DFT results

Ag8SnSr3 [Cm], neutral interstitial Ar atom, 36-atom host supercell, chemical potentials taken from the elemental phases / HSE06 hybrid DFT (remark: doubtful: it includes the strain energy of another functional's geometry) / ΔEf: 3.56 eV
HfN2Zr3 [Cmmm], neutral vacant N site (site 1 of 3), 24-atom host supercell, chemical potentials taken from the elemental phases / BEEF-vdW (remark: doubtful: it includes the strain energy of another functional's geometry) / ΔEf: 3.97 eV
nickel diselenide, neutral vacant Se site in a sheet, supercell of 36 atoms, under selenium-rich conditions / vdW-DF3-opt1 (remark: doubtful: it includes the strain energy of another functional's geometry) / ΔEf: 0.81 eV
ScTeY [P4/nmm], neutral vacant Sc site, 24-atom host supercell, chemical potentials taken from the elemental phases / r2SCAN meta-GGA / ΔEf: 0.12 eV
Ge3N8Si3 [Cc], neutral vacant Ge site (site 1 of 3), 28-atom host supercell, chemical potentials taken from the elemental phases / LAK (remark: doubtful: it includes the strain energy of another functional's geometry) / ΔEf: 7.41 eV
AlGa3La2Rh4 [P-4m2], neutral Rh on the Ga site (5-fold site), 30-atom host supercell, chemical potentials taken from the elemental phases / r²SCAN+D3(BJ)-ATM / ΔEf: 1.55 eV
ScFe2Al4 [I4/mmm], neutral Sc vacancy, 28-atom cell, from the pure elements / r2SCAN meta-GGA / ΔEf: 1.10 eV
Hf3IrAu2Al3 [P31m], neutral Au vacancy, 27-atom cell, from the pure elements / r²SCAN+SOC (remark: doubtful: it includes the strain energy of another functional's geometry) / ΔEf: 3.42 eV
CsCl-type osmium monosilicide, neutral vacant Si site, supercell of 32 atoms, under silicon-rich conditions / vdW-DF3-opt2 (remark: doubtful) / ΔEf: 1.75 eV
CaMnSb2 [P4/nmm], neutral Mn on the Sb site (4-fold site), 32-atom host supercell, chemical potentials taken from the elemental phases / SevenNet-0 (machine-learned potential) (remark: not the ground state) / ΔEf: 2.50 eV
In6GaPAs6 [Imm2], neutral As vacancy (site 1 of 6), 28-atom cell, from the pure elements / DFT (PBEsol) / ΔEf: 2.21 eV
lead metastannate [C2/c], neutral Pb on the Sn site (site 1 of 2), 40-atom host supercell, chemical potentials taken from the elemental phases / DFT-LDA (remark: doubtful: it includes the strain energy of another functional's geometry) / ΔEf: 2.66 eV
Cu2RhSe4 [P2/m], neutral Se vacancy (next to 2 Cu and 2 Rh), 28-atom cell, from the pure elements / HSE06 hybrid DFT (remark: doubtful: it includes the strain energy of another functional's geometry) / ΔEf: 1.53 eV
FH3K4 [I4/mmm], neutral vacant H site (site 2 of 2), 32-atom host supercell, chemical potentials taken from the elemental phases / HSE06 hybrid DFT (remark: doubtful: it includes the strain energy of another functional's geometry) / ΔEf: 1.16 eV
C2Ge3Si7 [P3m1], neutral interstitial C, 36-atom host supercell, chemical potentials taken from the elemental phases / r2SCAN meta-GGA (remark: doubtful: the cells may differ in a second way, such as a distortion that only some of them made, so their differences needn't come from the stated change) / ΔEf: 1.24 eV
Lu2GeSiO7 [Cm], neutral Lu vacancy, 33-atom cell, from the pure elements / r²SCAN+rVV10 (remark: doubtful: it includes the strain energy of another functional's geometry) / ΔEf: 15.61 eV